1. NaAuGe (Imm2): r2SCAN electrons per atom (filled shells, Au 5d) 9.7, band centre from the Fermi level (filled shells, Au 5d) -4.58 eV, electrons per atom (filled shells, Ge 4s) 1.6, band centre from the Fermi level (filled shells, Ge 4s) -8.37 eV, electrons per atom (filled shells, Ge 4p) 3.1, band centre from the Fermi level (filled shells, Ge 4p) -2.88 eV
2. cubic ordered Cd0.75Zn0.25F2 (Pm-3m, No. 221): r2SCAN distance to the next valence band 0.00 eV
3. triclinic CuMg2(AsO4)2 (P-1, No. 2): HSE06 theoretical least direct gap 4.29 eV
4. cubic ScIn7 (Fm-3m, No. 225): r2SCAN mean Bader charge (Sc) 1.40 e, mean Bader charge (In) -0.20 e